V4TaHf [F-43m] / DFT-r2SCAN / shear modulus G: 16 GPa / E: 48 GPa